GeNi6Pt (space group P-6m2), Pt_Ni^0 (site 2 of 2), 24-atom cell by r²SCAN (remark: doubtful) → net spin magnetic moment per cell 8.943 μB